First-principles data

With rev-vdW-DF2, we obtain for CH3CH2CH3 adsorbed on the Co/Si termination of CoSi(100) a C-C bond length within the adsorbate of 1.52 Å. Calculations on dissociative electron capture by gaseous AlH(AsH3) to form the AlH⁻ anion and neutral AsH3 with ωB97M-V//ωB97X-D3(BJ) (remark: not checked against measurements; the neutral has a lower form) yield a thermochemical threshold energy at 0 K of 0.09 eV. With HSE06 ΔSCF on r²SCAN geometries, we obtain for the Si-O pair (Si_{Y}–O_{i}) in cubic Y2O3 (charge -1, on the Y site with 6 O at 2.25 to 2.33 Å, atom: O with 1 Si at 1.63 Å and 3 Y at 2.28 to 2.30 Å, part of the defect) (remark: such values missed their lab check) a core-level O 1s binding-energy shift (relative to the perfect crystal) of 0.64 eV. Calculations on the gas-phase DEA reaction CH2Br + e⁻ → CH2⁻ + Br with CCSD(T)//ωB97X-D3(BJ) (remark: not checked against measurements) yield a thermochemical threshold energy at 0 K of 2.70 eV. With HSE06 hybrid DFT, we obtain for an amorphous HfO2/amorphous In3GaZn2O8 heterostructure (interface #2) (remark: one small model of the interface; this method missed its lab check) a valence band offset (VBM of amorphous In3GaZn2O8 less that of amorphous HfO2) of -0.04 eV and a conduction band offset (CBM of amorphous HfO2 less that of amorphous In3GaZn2O8) of 3.33 eV. Calculations on the Ti-vacancy pair (Ti_{Si}–V_{Si}) in 4H-SiC (4H polytype, charge -2, spin 1, on the hexagonal site of Si and the quasi-cubic site of Si, about Cs symmetry, nucleus: Ti with 4 C at 1.85 to 2.10 Å, part of the defect, 4.4 Å from the atom with the most spin) with PBEsol on HSE06 geometries yield a net spin on the atom (in its Voronoi cell) of 0.001 electrons. With HSE06 on r²SCAN geometries, we obtain for an O atom (bonded to 3 In; to 4 In without the defect; 3.57 Å from the defect) at interstitial H (charge +1; as a hydroxyl; nearest metals In at 2.6 Å, In at 2.6 Å, In at 2.7 Å, In at 2.8 Å and In at 2.8 Å) in amorphous In-Zn-O with In:Zn = 1:1 (remark: such values missed their lab check; a learned potential made the glass; includes a lasting rearrangement of the glass) a quadrupole coupling C_Q of ¹⁷O of 5.32 MHz. Calculations on the dissociation of GeOF2 into GeF2 and O in the gas phase with B2GP-PLYP-D3(BJ)//ωB97X-D3(BJ) (remark: not checked against measurements) yield a bond dissociation energy at 0 K of 2.94 eV. With LAK on r²SCAN geometries, we obtain for an O atom (bonded to 1 In, 2 Ga and 1 Zn; 2.73 Å from the defect) at an O vacancy (charge +2; the missing O was bonded to 2 Ga and 1 Zn; nearest metals Ga at 1.9 Å, Ga at 2.0 Å, Zn at 2.7 Å, Zn at 2.8 Å and Zn at 3.2 Å) in amorphous InGaZnO4 quenched at 3 K/ps (remark: such values missed their lab check; a learned potential made the glass) a quadrupole coupling C_Q of ¹⁷O of 2.07 MHz. With HSE06 hybrid DFT, we obtain for (Y, Nb) co-doped monoclinic HfO2 (P21/c) with 12.5% Y and 12.5% Nb on the cation sites (no applied stress, one SQS realization with cell contents Hf24Y4Nb4O64) a mean static permittivity (at fixed strain) of 18.9, a lowest principal static permittivity (at fixed strain) of 15.5, a middle principal static permittivity (at fixed strain) of 19.4 and a highest principal static permittivity (at fixed strain) of 21.7. With r2SCAN meta-GGA, we obtain for polar o-Hf0.5Zr0.5O2 with 6.25% of the cations replaced by La and 1.56% of the O sites left vacant as compensation (coherent with the (001) plane of the polar phase at -1% biaxial strain, in its own most stable orientation, one SQS supercell (Hf15Zr15La2O63)) (remark: not checked against measurements) a shortest edge of the pseudocubic cell of 5.027 Å, a middle edge of the pseudocubic cell of 5.157 Å and a longest edge of the pseudocubic cell of 5.245 Å. Calculations on a single O2 molecule in an interstitial position in amorphous 1:1 In-Ga oxide (charge -1, as a superoxide ion, with O bonded to In at 2.38 Å, and O bonded to In at 2.26 Å, Ga at 2.27 Å) with r2SCAN meta-GGA (remark: a learned potential made the glass) yield a O-O bond length of 1.322 Å, a highest harmonic wavenumber of the defect's atoms, with the host held of 1167 cm-1 and a mean Bader charge of that O of -0.41 e.